Compound, System, Theory, Remark, E_vac − EF [eV]
NbMoO₄, "freestanding sheet, in-plane εxx = εyy = +2.4%", PBEsol, -, 7.3
Au₂Te₂Se, "freestanding sheet, with the lattice vectors of Bi₂Te₂Se", HSE06, doubtful: this k-mesh is coarse for a metal, 5.0
WSnS₂Se₂, freestanding sheet, PBEsol, -, 5.4
HfNbS₄, freestanding sheet, LDA, -, 5.6
Sb2TaNbS8, "sheet, -0.5% biaxial strain in its plane", PBE, -, 5.6
TiSSe, freestanding sheet, PBE, doubtful, 5.4
NiO, sheet, PBE, -, 4.9
Nb₂CS₂, "freestanding sheet, uniaxially strained by +2% along a shortest lattice vector", r2SCAN, -, 5.7
HfZrNbSe6, "sheet, +1.5% biaxial strain in its plane", PBE, -, 5.1
TaAsCl, "sheet, +0.8% uniaxial strain along a shortest lattice vector", PBE, "doubtful: the cells may differ in a second way, such as a distortion that only some of them made, so their differences needn't come from the stated change", 5.0
TiSnS₂Se₂, freestanding sheet, LDA, doubtful, 6.0
ZrTaS₂Te₂, freestanding sheet, PBE, -, 4.8